Simulation summary

bare cubic TaN(100), distorted, surface Ta atom (bonded to 5 N, and to C of the adsorbate; 0.6 Å below the adsorbate-free surface's top heavy atom; one of 3 alike) beside intact adsorbed aniline, coverage 0.65 per nm² | r2SCAN ΔSCF on r2SCAN+rVV10 geometries (remark: its lab check passed, but had no case like this; the thin slab distorts; the surface is metastable, as it has a lower form; the slab is probably too thin, so it may be 0.4 eV off; its calibration, in a metal, may not carry over) | Ta 4f7/2 core-level binding energy (CLBE, Fermi-level reference, aligned to one measured peak) 23.90 eV